Calculated properties

Q: What does r²SCAN ΔSCF on r²SCAN+rVV10 geometries give for a Si atom (in C3H9OSi; bonded to O and 3 C) of reacted SiMe3(OH) (split into C3H9OSi (on Hf) and H (on O)) on clean monoclinic HfO$_2$($\bar{1}$11) surface (surface coverage 0.76 nm⁻²) (remark: not checked against measurements; other products may be lower)?
A: The core-level Si 2p3/2 binding-energy shift (relative to Si bonded to O and 3 C in gaseous SiMe3(OH)) is -1.05 eV, the initial-state part of the Si 2p3/2 shift (relative to Si bonded to O and 3 C in gaseous SiMe3(OH)) is 0.16 eV and the final-state (screening) part of the Si 2p3/2 shift (relative to Si bonded to O and 3 C in gaseous SiMe3(OH)) is -1.21 eV.

Task: estimate the PBEsol ΔSCF on r²SCAN+rVV10 geometries result for a Si atom (in C2H6ClSi; bonded to 2 C and Cl, and to Ti of the surface) of reacted SiMe2Cl2 (split into C2H6ClSi (on Ti) and Cl (on Ti)) on bare (100) face of TiN (surface coverage 0.86 nm⁻²) (remark: not checked against measurements; other products may be lower).
Answer: core-level Si 2p3/2 binding-energy shift (relative to Si bonded to 2 C and 2 Cl in gaseous SiMe2Cl2, after adding the adsorbate-free surface's work function) -4.92 eV

Task: estimate the HSE06 ΔSCF on r²SCAN+rVV10 geometries result for a Si atom (in ClH2Si; bonded to 2 H and Cl, and to P of the surface) of reacted SiH2Cl2 (split into ClH2Si (on P) and Cl (on In)) on bare (110) face of InP (surface coverage 0.68 nm⁻²) (remark: not checked against measurements; other products may be lower).
Answer: Si 2p3/2 XPS chemical shift vs. Si bonded to 2 H and 2 Cl in SiH$_2$Cl$_2$ vapor -2.33 eV

Task: estimate the r²SCAN ΔSCF on r²SCAN+rVV10 geometries result for a Si atom (in ClSi; bonded to Cl, and to 4 W of the surface) of reacted SiCl2 (split into ClSi (on W) and Cl (on W)) on bare (110)-oriented tungsten surface (surface coverage 0.88 nm⁻²) (remark: not checked against measurements; other products may be lower).
Answer: work-function-corrected Si 2p3/2 binding energy shift vs. Si with 2 bonded Cl neighbours in SiCl$_2$ vapour (Φ of the adsorbate-free surface added) -5.04 eV, silicon 2p3/2 chemical shift (initial-state part, relative to silicon bonded to 2 Cl in SiCl$_2$ vapour, after adding the work function of the surface without adsorbates) -1.13 eV and final-state (FS) term of the Si 2p3/2 CLS (ref. Si bound to 2 Cl in SiCl$_2$ gas, adsorbate-free surface WF added) -3.91 eV

Task: estimate the r²SCAN ΔSCF on r²SCAN+rVV10 geometries result for a Si atom (in ClH2Si; bonded to 2 H and Cl, and to O of the surface) of reacted SiH2Cl2 (split into ClH2Si (on O) and Cl (on In)) on (111)-oriented bixbyite In$_2$O$_3$ with a bare surface (surface coverage 0.56 nm⁻²) (remark: not checked against measurements; other products may be lower).
Answer: Si 2p3/2 XPS chemical shift vs. Si bonded to 2 H and 2 Cl in SiH$_2$Cl$_2$ vapor -1.14 eV, Si 2p3/2 initial-state CLS (vs. Si bonded to 2 H and 2 Cl in gas-phase SiH$_2$Cl$_2$) 0.00 eV and electronic relaxation component of the Si 2p3/2 core-electron binding energy (CEBE) shift from Si coordinated by 2 H and 2 Cl in gas-phase SiH$_2$Cl$_2$ -1.14 eV

Task: estimate the r²SCAN ΔSCF on r²SCAN+rVV10 geometries result for a Si atom (bonded to 4 Cl, and to 2 O of the surface) of intact adsorbed SiCl4 on (OH + H)/AlN(10$\bar{1}$0) (one Al-OH bond per top Al, one N-H bond per top N) (surface coverage 1.08 nm⁻²) (remark: not checked against measurements; the surface is metastable, as it has a lower form; at best metastable, as a reacted form is lower).
Answer: silicon 2p3/2 core-electron binding energy shift (ΔCEBE) from Si bonded to 4 Cl in gaseous SiCl$_4$ -2.15 eV, ΔBE_initial(Si 2p3/2) vs. Si bonded to 4 Cl in SiCl$_4$(g) -0.87 eV and final-state contribution to the Si 2p3/2 core-level shift relative to Si bonded to 4 Cl in gas-phase SiCl$_4$ -1.28 eV

Q: What does CCSD(T) with a fixed core hole on r²SCAN+rVV10 geometries give for a Si atom (bonded to H and 3 C) of gaseous trimethylsilane (SiHMe3) (gas phase, single molecule)?
A: The silicon 2p3/2 core-electron binding energy shift (ΔCEBE) from Si bonded to 4 H in gaseous SiH$_4$ is -1.10 eV.

Task: estimate the HSE06 ΔSCF on r²SCAN+rVV10 geometries result for a Si atom (in Cl3Si; bonded to 3 Cl, and to Ge of the surface; one of 2 alike) of the adsorbed product of the step Si2Cl6 → SiCl3* + SiCl3* (SiCl3 = trichlorosilyl) on bare Ge(100) in the p(2×2) buckled-dimer reconstruction (surface coverage 0.78 nm⁻²) (remark: not checked against measurements; the product may have lower forms).
Answer: Si 2p3/2 core-level shift with respect to Si bound to 3 Cl and another Si in gaseous Si$_2$Cl$_6$ -2.29 eV

Task: estimate the RPBE ΔSCF on r²SCAN+rVV10 geometries result for a Si atom (in SiH3; bonded to 3 H, and to 3 Ni of the surface) of the adsorbed product of the step SiH4 → SiH3* + H* on bare Ni(111) (coverage 1.20 per nm²) (remark: not checked against measurements; the product may have lower forms).
Answer: work-function-corrected Si 2p3/2 binding energy shift vs. Si with 4 bonded H neighbours in SiH$_4$ vapour (Φ of the adsorbate-free surface added) -2.43 eV

Task: estimate the r²SCAN ΔSCF on r²SCAN+rVV10 geometries result for a Si atom (bonded to 3 Cl, and to Ta of the surface) of intact adsorbed Si2Cl6 on bare cubic TaN(100), distorted (coverage 0.65 per nm²) (remark: not checked against measurements; the thin slab distorts; the surface is metastable, as it has a lower form; partly dissociated, with a bond stretched by over 18%; the slab is probably too thin, so it may be 0.4 eV off).
Answer: vacuum-referenced Si 2p3/2 binding-energy shift (work function of the adsorbate-free surface added) vs. gas-phase Si$_2$Cl$_6$ (Si bonded to 3 Cl and Si) -3.88 eV, Si 2p3/2 XPS shift, initial-state part (ref. Si bonded to 3 Cl and 1 Si in Si$_2$Cl$_6$ gas, Φ of adsorbate-free surface added) -1.07 eV and screening contribution to the Si 2p3/2 binding energy shift with respect to Si bound to 3 Cl and Si in gaseous Si$_2$Cl$_6$ (adsorbate-free surface work function added) -2.81 eV

Task: estimate the r²SCAN ΔSCF on r²SCAN+rVV10 geometries result for a Si atom (in Cl3Si; bonded to 3 Cl, and to 3 Pd of the surface) of reacted Si2Cl6 (split into Cl3Si (on Pd), 2 × Cl (on Pd) and ClSi (on Pd)) on bare (111)-oriented palladium surface (surface coverage 0.95 nm⁻²) (remark: not checked against measurements; other products may be lower).
Answer: vacuum-referenced Si 2p3/2 binding-energy shift (work function of the adsorbate-free surface added) vs. gas-phase Si$_2$Cl$_6$ (Si bonded to 3 Cl and Si) -2.83 eV, Si 2p3/2 XPS shift, initial-state part (ref. Si bonded to 3 Cl and 1 Si in Si$_2$Cl$_6$ gas, Φ of adsorbate-free surface added) -0.27 eV and screening contribution to the Si 2p3/2 binding energy shift with respect to Si bound to 3 Cl and Si in gaseous Si$_2$Cl$_6$ (adsorbate-free surface work function added) -2.56 eV

Q: What does PBEsol ΔSCF on r²SCAN+rVV10 geometries give for a Si atom (in Cl3Si; bonded to 3 Cl, and to O of the surface) of reacted SiCl4 (split into Cl3Si (on O) and CH3Cl (with CH3 from the slab, with no bond to the surface)) on α-cristobalite SiO$_2$(101) surface with 4.9 OCH$_3$ groups per nm² (surface coverage 0.61 nm⁻²) (remark: not checked against measurements; other products may be lower)?
A: The silicon 2p3/2 core-electron binding energy shift (ΔCEBE) from Si bonded to 4 Cl in gaseous SiCl$_4$ is -1.62 eV.

Task: estimate the HSE06 ΔSCF on r²SCAN+rVV10 geometries result for a Si atom (in a molecule with no bond to the surface; bonded to N and 3 C) of intact adsorbed SiMe3(NEt2) on hydroxylated α-Al$_2$O$_3$(0001) surface with 15.3 bridging OH groups per nm² (surface coverage 0.73 nm⁻²) (remark: not checked against measurements).
Answer: core-level Si 2p3/2 binding-energy shift (relative to Si bonded to N and 3 C in gaseous SiMe3(NEt2)) -0.61 eV

Q: What does r²SCAN ΔSCF on r²SCAN+rVV10 geometries give for a Si atom (in a molecule with no bond to the surface; bonded to N and 3 C; one of 2 alike) of intact adsorbed SiMe3(NHSiMe3) on Si(100)-(2×1) with one OH and one H coadsorbed on each dimer in a non-alternating arrangement along the row (surface coverage 0.85 nm⁻²) (remark: not checked against measurements; the surface is metastable, as it has a lower form)?
A: The Si 2p3/2 CLS vs. Si bonded to N and 3 C in gas-phase SiMe3(NHSiMe3) is -0.81 eV, the initial-state part of the Si 2p3/2 shift (relative to Si bonded to N and 3 C in gaseous SiMe3(NHSiMe3)) is 0.28 eV and the final-state (screening) part of the Si 2p3/2 shift (relative to Si bonded to N and 3 C in gaseous SiMe3(NHSiMe3)) is -1.09 eV.